Computed values

wurtzite MgSe (P63mc), -2.25% uniaxial strain along [11-20] by HSE06 hybrid DFT -> average electron effective mass 0.21 m_e
Co2IrNi3Ga2 (P-4m2), +1.5% biaxial strain in the (001) plane, other dimensions held by AM05 -> total magnetic moment per atom 0.6 μB/atom